First-principles data

We ran PBEsol+D3(BJ) on Cd2MgSe2Te2Zn (Cm, No. 8) (remark: doubtful: it includes the strain energy of another functional's geometry) and found that its energy of mixing from MgZnCd2Te4 and MgZnCd2Se4 in the Cm structure is 28.24 meV/atom.